{"formula": "a-InGaZnO4", "case": "O atom (bonded to 3 In and 1 Zn; 3.75 Å from the defect) at interstitial H (charge -1; as H on metal; nearest metals In at 1.8 Å, In at 2.0 Å, Ga at 2.7 Å, Zn at 2.7 Å and Zn at 3.0 Å)", "xc": "HSE06 on r2SCAN geometries", "remark": "such values missed their lab check; a learned potential made the glass; usually not the lowest form at this charge; includes a lasting rearrangement of the glass", "¹⁷O quadrupole coupling C_Q (eQV_zz/h) [MHz]": -1.92}
{"formula": "amorphous In-Ga-Zn-O (In:Ga:Zn = 4:1:1)", "case": "O atom (bonded to 3 In; 2.92 Å from the defect) at interstitial H (charge +1; as a hydroxyl; nearest metals Ga at 2.4 Å, In at 2.6 Å, In at 2.6 Å, In at 2.9 Å and Ga at 3.2 Å)", "xc": "LAK on r2SCAN geometries", "remark": "such values missed their lab check; a learned potential made the glass", "¹⁷O quadrupole coupling C_Q (eQV_zz/h) [MHz]": 5.63}
{"formula": "amorphous In-Ga-Zn-O (In:Ga:Zn = 10:1:1)", "case": "O atom (bonded to 2 In and 1 Ga; 3.19 Å from the defect) at an O vacancy (charge 0; the missing O was bonded to 3 In; nearest metals In at 1.4 Å, In at 2.1 Å, In at 2.2 Å, In at 3.2 Å and In at 3.6 Å)", "xc": "HSE06 on r2SCAN geometries", "remark": "such values missed their lab check; a learned potential made the glass", "¹⁷O quadrupole coupling C_Q (eQV_zz/h) [MHz]": 4.88}
{"formula": "amorphous In-Ga-Zn-O (In:Ga:Zn = 2:2:1)", "case": "O atom (bonded to 2 In and 2 Ga at 1.89 to 2.57 Å), quenched sample no. 2, free of defects", "xc": "r2SCAN with semicore states", "remark": "such values missed their lab check; a learned potential made the glass", "¹⁷O quadrupole coupling C_Q (eQV_zz/h) [MHz]": -3.02}
{"formula": "amorphous indium zinc oxide with an atomic In:Zn ratio of 1:1", "case": "O atom (bonded to 1 In and 3 Zn at 1.91 to 2.32 Å), quenched sample no. 1, free of defects", "xc": "HSE06 on r2SCAN geometries", "remark": "such values missed their lab check; a learned potential made the glass", "¹⁷O quadrupole coupling C_Q (eQV_zz/h) [MHz]": 3.70}
{"formula": "amorphous In-Ga-Zn oxide (In:Ga:Zn = 3:1:2)", "case": "O atom (bonded to 1 In, 1 Ga and 1 Zn; 3.55 Å from the defect) at interstitial H (charge -1; as a hydroxyl; nearest metals Zn at 2.2 Å, In at 2.5 Å, In at 2.7 Å, Ga at 3.3 Å and Ga at 3.3 Å)", "xc": "r2SCAN meta-GGA", "remark": "such values missed their lab check; a learned potential made the glass; the structure isn't a minimum in HSE06; it may ionize in a larger cell; metals trap two of the electrons, and in HSE06 such forms are almost never as stable as charge +1; includes a lasting rearrangement of the glass", "¹⁷O quadrupole coupling C_Q (eQV_zz/h) [MHz]": 4.46, "ηQ": 0.62}
{"formula": "amorphous In-Ga-Zn oxide (In:Ga:Zn = 2:1:1)", "case": "O atom (bonded to 2 In and 1 Ga; 3.96 Å from the defect) at interstitial H (charge -1; as H on metal; nearest metals Zn at 1.7 Å, In at 2.0 Å, Ga at 2.7 Å, In at 3.2 Å and In at 3.3 Å)", "xc": "LAK on r2SCAN geometries", "remark": "such values missed their lab check; a learned potential made the glass; usually not the lowest form at this charge", "¹⁷O quadrupole coupling C_Q (eQV_zz/h) [MHz]": 4.75}
{"formula": "amorphous indium gallium oxide with an atomic In:Ga ratio of 1:1", "case": "O atom (bonded to 2 In and 2 Ga; 3.56 Å from the defect) at interstitial H (charge -1; as a hydroxyl; nearest metals Ga at 2.4 Å, Ga at 2.4 Å, Ga at 2.6 Å, In at 2.9 Å and In at 3.1 Å)", "xc": "r2SCAN meta-GGA", "remark": "such values missed their lab check; a learned potential made the glass; it may ionize in a larger cell; metals trap two of the electrons, and in HSE06 such forms are almost never as stable as charge +1; includes a lasting rearrangement of the glass", "¹⁷O quadrupole coupling C_Q (eQV_zz/h) [MHz]": 3.95, "ηQ": 0.25}
{"formula": "amorphous In-Ga-Zn oxide (In:Ga:Zn = 1:3:6)", "case": "O atom (bonded to 1 Ga and 3 Zn; 3.07 Å from the defect) at an O vacancy (charge 0; the missing O was bonded to 1 Ga and 2 Zn; nearest metals Ga at 1.5 Å, Zn at 1.6 Å, Zn at 2.6 Å, Ga at 2.9 Å and Zn at 3.7 Å)", "xc": "LAK on r2SCAN geometries", "remark": "such values missed their lab check; a learned potential made the glass; includes a lasting rearrangement of the glass", "¹⁷O quadrupole coupling C_Q (eQV_zz/h) [MHz]": 2.68}
{"formula": "amorphous In-Ga-Zn-O (In:Ga:Zn = 1:2:1)", "case": "O atom (bonded to 2 In, 1 Ga and 1 Zn; to 1 In, 1 Ga and 1 Zn without the defect; 2.68 Å from the defect) at an O vacancy holding two H (charge 0; as two H on metals; the missing O was bonded to 3 In; nearest metals In at 2.1 Å, In at 2.1 Å, In at 2.1 Å, Ga at 3.2 Å and Zn at 3.7 Å)", "xc": "LAK on r2SCAN geometries", "remark": "such values missed their lab check; a learned potential made the glass", "¹⁷O quadrupole coupling C_Q (eQV_zz/h) [MHz]": -1.29}
{"formula": "amorphous In-Ga-Zn oxide (In:Ga:Zn = 5:1:3)", "case": "O atom (bonded to 3 In and 1 Zn; 3.20 Å from the defect) at an O vacancy (charge +2; the missing O was bonded to 2 In and 1 Zn; nearest metals Zn at 2.2 Å, In at 2.3 Å, In at 2.7 Å, Zn at 3.2 Å and In at 3.3 Å)", "xc": "r2SCAN meta-GGA", "remark": "such values missed their lab check; a learned potential made the glass", "¹⁷O quadrupole coupling C_Q (eQV_zz/h) [MHz]": 2.33, "ηQ": 0.35}
{"formula": "amorphous Ga-Zn oxide (Ga:Zn = 1:1)", "case": "O atom (bonded to 4 Zn; 3.20 Å from the defect) at an O vacancy holding one H (charge -1; as H on metal; the missing O was bonded to 2 Ga and 2 Zn; nearest metals Ga at 1.3 Å, Zn at 1.8 Å, Zn at 2.1 Å, Zn at 3.2 Å and Zn at 3.4 Å)", "xc": "HSE06 on r2SCAN geometries", "remark": "such values missed their lab check; a learned potential made the glass; metals trap two of the electrons, and in HSE06 such forms are almost never as stable as charge +1", "¹⁷O quadrupole coupling C_Q (eQV_zz/h) [MHz]": 0.90}
{"formula": "amorphous In-Ga-Zn-O (In:Ga:Zn = 3:1:1)", "case": "O atom (bonded to 2 In and 1 Ga; to 2 In and 2 Ga without the defect; 3.35 Å from the defect) at an O vacancy (charge 0; the missing O was bonded to 2 In and 1 Zn; nearest metals In at 2.0 Å, Zn at 2.1 Å, In at 2.6 Å, In at 2.7 Å and Ga at 3.4 Å)", "xc": "LAK on r2SCAN geometries", "remark": "such values missed their lab check; a learned potential made the glass; it may ionize in a larger cell", "¹⁷O quadrupole coupling C_Q (eQV_zz/h) [MHz]": 4.18}
{"formula": "amorphous In-Ga-Zn-O (In:Ga:Zn = 1:1:2)", "case": "O atom (bonded to 2 In and 2 Zn; 3.36 Å from the defect) at an O vacancy holding one H (charge +1; as H on metal; the missing O was bonded to 1 Ga and 2 Zn; nearest metals Ga at 1.8 Å, Zn at 2.0 Å, Zn at 2.5 Å, Zn at 3.5 Å and Zn at 3.7 Å)", "xc": "LAK on r2SCAN geometries", "remark": "such values missed their lab check; a learned potential made the glass", "¹⁷O quadrupole coupling C_Q (eQV_zz/h) [MHz]": 2.25}
{"formula": "amorphous gallium zinc oxide with an atomic Ga:Zn ratio of 5:1", "case": "O atom (bonded to 3 Ga; 3.05 Å from the defect) (the higher in coupling of 2 such) at an O vacancy holding one H (charge +1; as H on metal; the missing O was bonded to 2 Ga and 2 Zn; nearest metals Ga at 1.9 Å, Zn at 2.0 Å, Zn at 2.3 Å, Ga at 2.4 Å and Ga at 3.2 Å)", "xc": "HSE06 on r2SCAN geometries", "remark": "such values missed their lab check; a learned potential made the glass", "¹⁷O quadrupole coupling C_Q (eQV_zz/h) [MHz]": 5.96}
{"formula": "amorphous In-Ga-Zn oxide (In:Ga:Zn = 1:3:2)", "case": "O atom (bonded to 3 Ga and 1 Zn; 3.11 Å from the defect) at an O vacancy holding one H (charge -1; as H on metal; the missing O was bonded to 2 Ga and 1 Zn; nearest metals Zn at 1.9 Å, Ga at 2.0 Å, Ga at 2.7 Å, Ga at 3.2 Å and In at 3.4 Å)", "xc": "r2SCAN meta-GGA", "remark": "such values missed their lab check; a learned potential made the glass; metals trap two of the electrons, and in HSE06 such forms are almost never as stable as charge +1", "¹⁷O quadrupole coupling C_Q (eQV_zz/h) [MHz]": -0.63, "ηQ": 0.58}